DFT results

We ran DFT (PBE) on the beta-Co (001) surface (5.2 Å thick film) and found that its magnetic moment is 1.8 μB per atom.
We ran r2SCAN+D3(BJ) on a sheet of LiOH (P4/nmm) (4 layers) and found that its ionization potential (IP) is 5.2 eV.
When a sheet of TaSn3Se8 (C2/m) (2 layers) is calculated with rev-vdW-DF2 (remark: doubtful), the N(E) within ~0.2 eV of E$_F$ is 0.249 states/eV per atom.
We ran DFT (PBE) on the TiMoP$_2$ (010) surface (Imm2) (8.3 Å thick film) and found that its N(E) within ~0.2 eV of E$_F$ is 0.680 states/eV per atom.
We ran DFT (PBE) on Pb4Te3S (Pm-3m) and found that its volume per atom is 33 Å³/atom.
We ran HSEsol on the (110) surface of zinc-blende InSb (F-43m) (14.1 Å film) and found that its CBM depth below vacuum is 4.1 eV. In experiments on the (110) surface of InSb (F-43m), the electron affinity is 4.59 eV (single crystal, (110) face, photoelectric threshold minus gap).
When the TaVC$_2$ (110) surface (P4/mmm) (10.8 Å thick film) is calculated with PW91 (remark: doubtful: it includes the strain energy of another functional's geometry), the γ$_{surf}$ is 1.4 J/m2.
When the Fe$_3$Co$_2$ (010) surface (Fmmm) (4.0 Å thick film) is calculated with DFT (PBEsol), the WF is 5.0 eV.